bare TiN(100) surface versus an amorphous SiO₂ surface with 4.1 OH per nm², initial uptake of WCl5 after the inhibitor aniline (100 Pa; a full layer wherever it stays), precursor at 10 Pa / transition-state theory on optB88-vdW//r2SCAN+rVV10 (no better than guessing on published processes) (remark: r2SCAN+rVV10 missed its lab check on sticking probabilities; first steps on ideal surfaces, not a film's selectivity; one patch of a glass that a learned potential made; the limits are for a further step that takes 1 s or no time; the slab has a lower form; this approach missed its lab check on selectivity; uptake on TiN(100) is rough) / lower limit of lg(r_TiN(100)/r_SiO₂) at 250 °C -16.4 / lower limit of lg(r_TiN(100)/r_SiO₂) at 400 °C -16.4 / lower limit of lg(r_TiN(100)/r_SiO₂) at 550 °C -16.1 / upper limit of the base-10 logarithm of the uptake rate on TiN(100) relative to SiO₂ at 250 °C 0.1 / upper limit of the base-10 logarithm of the uptake rate on TiN(100) relative to SiO₂ at 400 °C 0.7 / upper limit of the base-10 logarithm of the uptake rate on TiN(100) relative to SiO₂ at 550 °C 1.2
Si vacancy near the pseudomorphic Si₀.₇₅Ge₀.₂₅/Si(001) interface, 2.1 Å into the Si0.75Ge0.25 from interface 1, at a site bonded to 4 Si / HSE (remark: one site in one model; shallow levels aren't counted; a nearby site is lower; a lower state of another sort isn't counted) / energetically favoured charge state with EF at the top of the Si₀.₇₅Ge₀.₂₅ valence band 0.00 e / thermodynamically stable charge state at EF = E_CBM in Si₀.₇₅Ge₀.₂₅ -2 e
a shorted capacitor of wurtzite AlN (0001) between Nb-ended NbN(111) electrodes, 8 cation planes thick, rock-salt NbN strained to fit the film, abrupt single-domain model / r2SCAN+rVV10 (remark: not checked against measurements) / bulk value of the average out-of-plane cation–anion polar shift 0.59 Å
gaseous Nb(NEt2)2⁻, triplet, anion of: bis(diethylamido)niobium / ωB97M-V//ωB97X-D3(BJ) (remark: the singlet is spin-contaminated, so the true gap is probably about twice this) / electronic energy difference (singlet minus triplet) 0.36 eV
low-density a-InGaZnO₄ (ρ = 5.53 g/cm³), Zn atom (bonded to 5 O at 1.94 to 2.23 Å), defect-free, quenched sample 2 / LAK on r2SCAN geometries (remark: such values missed their lab check; a learned potential made the glass) / ⁶⁷Zn NQCC (C_Q) 16.2 MHz
amorphous oxide of In and Zn in the atomic ratio 1:1, O atom (neighbours Zn at 1.90 Å (which has 4 O), Zn at 1.96 Å (4 O), In at 2.18 Å (5 O), In at 2.44 Å (6 O); 1.56 Å from the defect) at an O vacancy (charge +2; the missing O was bonded to 3 In and 2 Zn; nearest metals In at 2.0 Å, In at 2.4 Å, Zn at 2.5 Å, Zn at 2.7 Å and In at 2.7 Å), 1 eV broadening, energy scale calibrated to ZnO's measured peak / LAK with a full core hole on r2SCAN geometries (remark: such values missed their lab check; a learned potential made the glass) / photon energy at which the O K-edge absorption cross section first reaches 0.25 Mb 531.54 eV / center of gravity of the O K-edge absorption from 528 to 548 eV 538.28 eV / E_peak (O K-edge XAS, peak 1 of 2) 533.0 eV / energy of the 2nd of 2 peaks in the O K-edge XANES 537.6 eV
anatase titanium dioxide (I4₁/amd, tetragonal), point defect Cl_O, with the pure elements as reservoirs / HSE (remark: not checked against measurements) / formation energy for EF in the middle of the band gap 1.95 eV / preferred defect charge q with the electron chemical potential at mid-gap 1 e / energy of formation for net charge +1 with the electron chemical potential at the VBM 0.11 eV
gaseous GeCl3(OH), name: trichloro(hydroxy)germane / r2SCAN-D4//ωB97X-D3(BJ) (remark: not checked against measurements) / IE_v 11.13 eV / adiabatic IE 10.95 eV / VEA 0.35 eV / adiabatic electron affinity (EA_a) 1.82 eV / vertical photodetachment energy of the anion 3.47 eV
reaction Rh(EtCp)(chd)* → Rh(cyclo[CH2CHCHCHCHCH])(EtCp)* + H* on Rh(211), chd: 1,3-cyclohexadiene / rev-vdW-DF2 (remark: this method missed its lab check; further bonds break past the saddle) / forward barrier Ea,fwd, referenced to the adsorbed reactant 0.55 eV / TS energy vs. gas-phase reactant -3.08 eV
gaseous ZnEt(OH)⁻, doublet, anion of: ethyl(hydroxo)zinc / ωB97X-D3(BJ) (remark: the ion is at best metastable) / Zn–C distance (center to ligand) 2.018 Å / distance between the zinc and oxygen atoms 1.879 Å / C–Zn–O angle 132 °
gas-phase ion-pair formation e⁻ + InHMe → InH⁺ + CH3⁻ + e⁻ / ωB97M-V//ωB97X-D3(BJ) (remark: not checked against measurements) / thermochemical reaction threshold ΔE(0 K) 9.12 eV
the reaction Mo(Cp)* → Mo* + (Cp)* on Mo/N-terminated β-Mo2N(001) / harmonic transition-state theory on r2SCAN+rVV10//rev-vdW-DF2 (remark: the same calculation in rev-vdW-DF2 missed its lab check on barriers; no saddle, and the path may rise further) / log10(kf/s⁻¹) at 200 °C 0.9 / log10(kf/s⁻¹) at 300 °C 3.0 / log10(kf/s⁻¹) at 400 °C 4.5 / log10 of the backward rate constant in site⁻¹ s⁻¹ at 300 °C and unit coverages 11.8
P42/nmc-phase ZrO₂ whose cation sites are 6.25% Ba and whose O sites are 3.12% vacant, the vacancies compensating the dopant, clamped to the polar phase's (001) plane at 0% biaxial strain, in its own lowest orientation, one quasi-random Zr30Ba2O62 cell / GGA-PBEsol (remark: the same calculation in r2SCAN+rVV10 missed its lab check; the tetragonal cell is distorted, and is tetragonal only on average; linear only in small fields) / direction-averaged clamped-strain static permittivity 36.5 / static ε33^S/ε0 (axis 3 along both the film normal and the fourfold axis) 29.0 / smallest principal value of εr^S (static) 28.5 / second-largest principal static permittivity at constant strain 33.9 / ε_max^S (static, largest principal value) 47.0
HfO2 (Pca21), Li on Hf's site / DD-RSH-CAM (remark: a further charge may be stable) / q_max (stable charge states) 1 e / lowest thermodynamically stable charge state -3 e
Mo (molybdenum) (Im3̄m, cubic), step edge parallel to [1̄11] between (211) terraces, unreconstructed, one layer high, from the vicinal (734) surface with terraces 15.5 Å wide, mean over the Mo atoms with 12 neighbours within 3.25 Å / GGA-PBEsol / z − z_bulk (z along the outward normal of the vicinal surface) 0.04 Å / mean bond-length relaxation (d − d_bulk)/d_bulk -0.8 % / occupied d-band center relative to the Fermi level -2.58 eV
Heusler Pd₂ScAl, (111) top surface, current along [10-1], single crystal with fully diffuse surfaces / r2SCAN + a Boltzmann size-effect model (remark: not checked against measurements; its bulk resistivity comes from a calculation that missed its lab check; the lattice has imaginary phonons at 295 K in one or more functionals) / electrical resistivity as a 5 nm thin film at 295 K 35.7 μΩ-cm / electrical resistivity as a 10 nm thin film at 295 K 27.8 μΩ-cm / electrical resistivity as a 20 nm thin film at 295 K 24.1 μΩ-cm